DFT results

Compound	Space group	System	Functional	Remark	Result
OH-terminated amorphous SiO2 (4.1 OH nm⁻²)	-	MoO2Cl2 adsorbed on a full inhibitor layer of (dimethylamino)trimethylsilane (bound by SiMe3(NMe2) + H* → SiC3H9* + C2H7N; 2.8 per nm²), less one molecule per cell,, at a gas pressure of 10 Pa, in a 1.45 nm² simulation cell	transition-state theory on rev-vdW-DF2//r2SCAN+rVV10	not checked against measurements; one patch of a glass that a learned potential made; the slab has a lower form; with estimated vibrations	log10 of the equilibrium fractional coverage by the intact molecule, ignoring reactions (400 °C) -10.5
gas-phase reaction Se(iPr)2 → Se(iPr) + iPr	-	-	ωB97M(2)//PBE0-D3(BJ)	-	bond dissociation enthalpy at 298 K 272.5 kJ/mol
GaN(0001) with an overlayer of HfO2	-	Hf atom (bonded to 5 O at 2.01 to 2.28 Å and 1 N at 2.25 Å; 1.1 Å into the amorphous HfO2 from the interface at the N face (000-1) of GaN) in a stack	PBEsol ΔSCF on HSE06 geometries	atoms' shifts narrowly missed their lab check; one small model of the interface; the frozen core made Hf's shifts 21% too large in test molecules	core-level Hf 4f binding-energy shift (relative to the mean line inside the amorphous HfO2) -0.19 eV; initial-state part of the Hf 4f shift (relative to the mean line inside the amorphous HfO2) -0.09 eV; final-state (screening) part of the Hf 4f shift (relative to the mean line inside the amorphous HfO2) -0.10 eV
Mo(110), with half a layer of O in threefold hollows (2×1)	-	B atom (bonded to 3 F, and to O of the surface) of intact adsorbed BF3, coverage 0.89 per nm²	r2SCAN ΔSCF on r2SCAN+rVV10 geometries	not checked against measurements	core-level B 1s binding-energy shift (relative to B bonded to 3 F in gaseous BF3, after adding the adsorbate-free surface's work function) -4.14 eV; initial-state part of the B 1s shift (relative to B bonded to 3 F in gaseous BF3, after adding the adsorbate-free surface's work function) -0.80 eV; final-state (screening) part of the B 1s shift (relative to B bonded to 3 F in gaseous BF3, after adding the adsorbate-free surface's work function) -3.34 eV
atomic O adsorbed on hydroxylated anatase TiO2(001), with 4.7 terminal OH per nm²	-	0.78/nm² coverage	r2SCAN+rVV10	the real surface's reconstruction is left out; a bond of the surface opens	net Bader charge on the adsorbate -0.68 e; vacuum level shift on adsorption 0.03 eV; magnitude of the adsorbate's Hirshfeld spin moment 0.00 μB
Cu in place of one Si atom in the top plane of the Mo/Si-terminated tetragonal MoSi2(110) surface	-	-	RPBE on rescaled rev-vdW-DF2 geometries	the same calculation in rev-vdW-DF2 missed its lab check on pure metals; reference state: run without spin, though it may be magnetic	segregation energy (from the like site 4.5 Å deep, negative if this site is favored) -1.27 eV
CHCO* → CH* + CO* on Ir(111)	-	-	rev-vdW-DF2	-	C-C distance in the transition state (breaking bond) 1.66 Å; magnitude of the transition state's imaginary frequency (rigid slab) 428 cm-1; net Bader charge on the adsorbate in the transition state -0.37 e; zero-point correction to the forward barrier -0.07 eV
AlH(N(CH3)2)2 adsorbed on Al/Rh-terminated RhAl(110)	-	-	detailed balance with unit sticking on rev-vdW-DF2	this method missed its lab check on binding energies	log10 of the desorption rate constant in s⁻¹ (200 °C) -15.4; log10 of the desorption rate constant in s⁻¹ (300 °C) -9.3; log10 of the desorption rate constant in s⁻¹ (400 °C) -5.1
monoclinic hafnium(IV) oxide	#14	complex of a silicon-for-hafnium substitution and a missing oxygen atom (Si_Hf–v_O), charge -1, spin 1/2, on the O site with 3 Hf at a mean 2.08 Å, about C1 symmetry, nucleus: Hf with 7 O at 2.03 to 2.25 Å, 3.41 Å from the atom with the most spin	HSE06	the isotropic part lacks core polarization	principal ¹⁷⁷Hf hyperfine value (smallest in size) 16.3 MHz; principal ¹⁷⁷Hf hyperfine value (middle in size) 16.9 MHz; principal ¹⁷⁷Hf hyperfine value (largest in size) 19.1 MHz
corundum (aluminum(III) oxide)	-	complex of a chlorine-for-oxygen substitution and interstitial hydrogen (Cl_O–H_i), charge +1, spin 1/2, about C1 symmetry, nucleus: Cl with 4 Al at 2.14 to 2.26 Å, part of the defect, 3.64 Å from the atom with the most spin	DD-PBE0 on HSE06 geometries	this charge is never the stable one	quadrupole coupling eQVzz/h of ³⁵Cl 13.6 MHz; net spin on the atom (in its Voronoi cell) 0.000 electrons
Ta(NH2)Br* dissociation to Ta(NH2)* + Br* over ε-TaN(10-11) with N termination	-	-	RPBE//rev-vdW-DF2	this method puts whole depositions too far uphill	reaction energy (each species adsorbed separately) 0.38 eV
InGaZnO4 (amorphous, low density, 5.53 g/cm³)	-	Zn atom (bonded to 4 O; 3.58 Å from the defect) (the higher in coupling of 2 such) at interstitial H (charge +1; as a hydroxyl; nearest metals Ga at 2.3 Å, Zn at 2.6 Å, Zn at 2.9 Å, Zn at 3.6 Å and Zn at 3.6 Å)	r2SCAN	such values missed their lab check; a learned potential made the glass; includes a lasting rearrangement of the glass; the sign means little, as η is near 1	quadrupole coupling C_Q of ⁶⁷Zn 28.0 MHz; field-gradient asymmetry η 0.97